First-principles data

formula  space group  case  method  remark  result
ordered In0.75Ga0.25Se0.75S0.25  -  Pb_{Ga} center in a sheet, 1 in 4  hybrid DFT (HSE06)  -  theoretical maximum gap around the Fermi energy 1.286 eV; theoretical gap between the highest occupied and lowest unoccupied levels 0.000 eV
Mg2Cd3S4Te  I-4m2  Ag substituting for Cd (next to 4 S), 1 in 15  DD-r2SCANH  doubtful: the k-mesh, or the interpolation on it, may be too coarse  theoretical maximum gap around the Fermi energy 1.681 eV; net spin magnetisation per cell 1 Bohr magnetons
CaGeO3 perovskite  Pnma  Er_{Ca} center, 1 in 8  DFT (r2SCAN)  doubtful  theoretical maximum gap around the Fermi energy 2.295 eV
CdHg2Zn3S6  P3m1  Cd_{i} (q = 0) center, 48-atom cell  DD-PBE0  -  theoretical maximum gap around the Fermi energy 0.940 eV; theoretical gap between the highest occupied and lowest unoccupied levels 0.940 eV